Calculated properties

## hexagonal delafossite silver ferrite(11-20), terminated by a half layer of AgFeO2 over AgFeO2
r2SCAN+U results
mean of the two principal surface stresses (tension positive): 0.5 N/m